[SCAN+rVV10] trigonal ScPd2In2 (space group P-3m1): energy of formation = -0.79 eV per atom
[DFT (r2SCAN)] tetragonal Al2CTe (space group I-42d): energy of formation = -0.29 eV per atom
[DFT (r2SCAN)] monoclinic ordered Y2Se0.5S2.5 (space group Cm): energy of formation = -2.39 eV per atom
[DFT (PBEsol)] trigonal RbHgAlF6 (space group P312): energy of formation = -2.71 eV per atom
[hybrid DFT (HSE06)] rhombohedral Ni3Zn3Si (space group R-3m): energy of formation = -0.25 eV per atom
[DFT-LDA] LaAg2Au2In (space group Imm2) (remark: doubtful: it includes the strain energy of another functional's geometry): energy of formation = -0.40 eV per atom
[DFT (PBEsol)] orthorhombic VRh2 (space group Cmcm): energy of formation = -0.35 eV per atom
[PET-OMat-S (machine-learned potential)] cubic Ti2NbZn (space group Fm-3m): energy of formation = -0.06 eV per atom
[DFT (PBEsol)] Na2PtS2 (space group Immm): energy of formation = -0.87 eV per atom
[DFT-LDA] In6BAs7 (space group R3m) (remark: doubtful: it includes the strain energy of another functional's geometry): energy of formation = -0.01 eV per atom
[DFT-LDA] orthorhombic Ca2Mg2AsSe2Cl (space group Imm2) (remark: doubtful: it includes the strain energy of another functional's geometry): energy of formation = -1.53 eV per atom
[DFT (r2SCAN)] rhombohedral PdPtNiSi3 (space group R3m): energy of formation = -0.39 eV per atom
[rev-vdW-DF2] orthorhombic Y4AsBi3 (space group Cmmm) (remark: doubtful: it includes the strain energy of another functional's geometry): energy of formation = -1.08 eV per atom
[DFT (PBEsol)] hexagonal CsCaCO3F (space group P-6m2): energy of formation = -2.45 eV per atom
[DFT-LDA] orthorhombic Cu2CdGeS2Te2 (space group Fmm2) (remark: doubtful: it includes the strain energy of another functional's geometry): energy of formation = -0.25 eV per atom
[rVV10] cubic Ba6ZrSe8 (space group Fm-3m) (remark: doubtful: it includes the strain energy of another functional's geometry): energy of formation = -1.92 eV per atom
[DFT (PBEsol)] Al4BiAsSb2 (space group R3m): energy of formation = -0.10 eV per atom
[DFT (PBEsol)] orthorhombic Ca3SSe2 (space group Immm): energy of formation = -2.10 eV per atom
[MACE-MPA-0 (machine-learned potential)] HfZn2Sb (space group I-4m2): energy of formation = -0.22 eV per atom
[rVV10] orthorhombic Ca3NbN3 (space group Cmcm) (remark: doubtful: it includes the strain energy of another functional's geometry): energy of formation = -1.18 eV per atom
[DFT (r2SCAN)] tetragonal ordered CdSn0.5Si0.5P2 (space group I-4): energy of formation = -0.23 eV per atom
[DFT (PBEsol)] tetragonal PbSi4C5 (space group I-4): energy of formation = 0.12 eV per atom
[PET-OMAD-S (machine-learned potential)] tetragonal BaAl2AgSi (space group I4mm): energy of formation = -0.35 eV per atom
[vdW-DF3-opt1] trigonal ScAuS2 (space group P3m1): energy of formation = -1.20 eV per atom